Compound; Space group; System; experiment; Method; Remark; Result
zinc-blende aluminum phosphide; F-43m, cubic; under 3 GPa; AlP (F-43m) at ambient pressure: bulk modulus = 95 GPa; DFT-PBEsol; -; K_0 99 GPa
HgS (mercury sulfide); P6_3/mmc, hexagonal; -; -; PET-OMAD-S (machine-learned potential); -; energy relative to zinc blende 207.2 meV/atom
HfWCN; P3m1; on the lattice of NbWCN; -; DFT-r2SCAN; doubtful; Drude plasma energy ħω_p along the c axis 1.192 eV
wurtzite gallium nitride; -; under 6 GPa; GaN (wurtzite, P63mc) at ambient pressure: band gap = 3.5 eV (300 K); AM05; -; theoretical E_g 2.21 eV